Simulation summary

r²SCAN+rVV10 gives trigonal CsY21Ni14Si14Cl14 [P-3] a crystallographic density Dx of 3.97 g cm⁻³, a formation energy ΔEcp relative to the most competing phases of -5 meV atom⁻¹, an energy of cohesion of 5.28 eV atom⁻¹ and a density of states at the Fermi level of 0.25 per eV per atom. r2SCAN gives tetragonal UCoC2 [P4/nmm] a volume per atom of 11.0 Å^3/atom. HSE06 gives Ti7Ge16O45(TeO3) [P1] a volume per atom of 13.1 Å^3/atom. r2SCAN predicts that tetragonal Nb2Rh9Te2 [I4mm] has an enthalpy of formation of -0.47 eV atom⁻¹. r2SCAN gives the (101) surface of CuAl2VN4 [I-42m] (remark: may be polar) a surface energy σ of 2.20 J/m². r2SCAN gives tetragonal Mg2PtO4 [P4122] a bulk modulus of 161 GPa. r2SCAN predicts that Pt3AgSn4 [P-3m1] has a volume per atom of 21.0 Å^3/atom. r2SCAN predicts that rhombohedral Sc6MoO12 [R-3] has a modulus of rigidity of 80 GPa and a Young's modulus of 209 GPa. r²SCAN+rVV10 predicts that triclinic IrNb3Mo2Te8 [P1] has an enthalpy of formation of -0.41 eV atom⁻¹. r2SCAN gives Ti2ZnN [C2/m] a bulk modulus of 153 GPa. r2SCAN predicts that Li9Zn7N8 [F-43m] has a volume per atom of 9.5 Å^3/atom. HSEsol predicts that orthorhombic Ba16Ag16Sb15P [Amm2] (no spin) has a volume per atom of 30.3 Å^3/atom.